First-principles data

According to DFT-r2SCAN, the (021) Zn16Ti7SnO32 surface (C2/m, No. 12) has a surface energy of 1.10 J/m².
According to DFT-r2SCAN, Cd5OS4 (I-4, No. 82) has a formation energy of -0.86 eV per atom.
At the DFT-r2SCAN level, a dilute N solute in Ti2NbC2 (C2/c) shows a heat of solution of N on C's site of -3.59 eV, a heat of solution of N on C's site at saturation of 0.36 eV and a change of volume by one atom of N on C's site of -1.6 Å³.
According to DFT-r2SCAN, TlAg16B15Se32 (I-4, No. 82) has a density of 6.11 g/cm³, an energy above competing phases of 67 meV/atom and a cohesive energy of 3.59 eV/atom.
At the RPBE level, the (11-2) Ni7Ir3 surface (C2/m, No. 12) shows an adsorption energy of H by RPBE of -0.47 eV, an adsorption energy of OH by RPBE of 0.26 eV and an adsorption energy of H less that of OH by RPBE of -0.73 eV.
At the DFT-r2SCAN level, the (11-23) beta′-Mg9Si5 surface (remark: on (11−23), C next to Mg, H to Mg and Si) shows a barrier to splitting adsorbed CH4 in r2SCAN of 1.12 eV, a barrier to splitting gaseous CH4 in r2SCAN of 1.047 eV and a transition-state energy for splitting CH4 in r2SCAN of 1.05 eV.
At the DFT-r2SCAN level, the (111) Sc2Pt3Si2 surface (Pbam, No. 55) shows a work function of 3.78 eV.
According to G₀W₀@r2SCAN, Nd2O3 (P-3m1) (start: r²SCAN) (remark: 4f levels left out) has a least direct gap by G0W0 from r2SCAN of 6.21 eV and an excess of the least direct gap over the band gap by G0W0 from r2SCAN of 0.42 eV. As measured, Nd2O3 (C-form, Ia-3) has an optical gap of 4.0 eV (film, 298 K, UV absorption edge).
According to DFT-r2SCAN, Mn6Fe7 (R3m) has a bulk modulus of 112 GPa.
According to DFT-r2SCAN, Cu2GeTe2Se (Cmc21, No. 36) has a net magnetic moment of 0.00 μB per atom.
At the derived from HSE06, and from the study of self-trapping (r2SCAN+rVV10, with the carrier's self-interaction removed), with any spin-orbit correction level, Ba2SiS4 (Pnma, No. 62) shows a calculated band gap, with any spin-orbit shift, less the depth of the self-trapped hole's level of 2.87 eV.
At the r2SCAN+rVV10 level, stannite CuZn2InS4 (I-42m, No. 121) shows a shear modulus of 31 GPa and a Young's modulus of 82 GPa.